First-principles data

rhombohedral Ba2ThN2 (R-3m) by r2SCAN+U -> D_calc 6.76 g/cm3, energy relative to competing phases 58 meV per atom, electronic density of states at the Fermi level N(E_F) 0.52 per eV per atom
orthorhombic Li2Al2W3TeO16 (Cmm2) by r²SCAN -> ε_elec from r2SCAN 4.74
orthorhombic BaSrSmGaS5 (Ima2) by derived from HSE06, and from the study of doping limits (r2SCAN, against HSE06's band edges) -> Fermi energy range ΔE_F between the two doping limits 1.12 eV
monoclinic FeCoGe2 (P21) by r²SCAN -> bulk modulus 143 GPa
tetragonal LiCaCd(BF4)F4 (I-4m2) by r²SCAN -> net magnetic moment μ 0.00 μB/atom
tetragonal Mn3ScN4 (I4/mmm) by r²SCAN (remark: the magnetic order is undecided) -> maximum atomic magnetic moment μ_max 3.46 μB, magnetic polarization J 0.64 T, absolute spin polarisation at the Fermi level 35 %, energy of the lowest non-ferromagnetic order relative to the ferromagnetic state -52 meV per magnetic atom
orthorhombic ordered Ta0.5Nb0.5(010) surface (Cmmm) by r²SCAN -> WF 4.14 eV
Cs2KB6O10Br (Cm) by r²SCAN -> rigidity modulus 36 GPa, E-modulus 92 GPa
orthorhombic Ca2BN2H (Pnma) by DD-r2SCANH -> computed VBM–CBM gap 4.86 eV
cubic Ni2Rh3Pt3(110) surface (Im-3m) by r²SCAN -> surface energy γ 2.27 J/m2
orthorhombic ordered BaGe1.5Si0.5 (Pnma) by r2SCAN+rVV10 -> ΔE_f -0.59 eV atom⁻¹
tetragonal ordered In2Se2.5S0.5 (I-4m2), Cu_i by r2SCAN+rVV10 (remark: may include the filling of a band) -> binding energy (BE) of one additional Cu atom -0.14 eV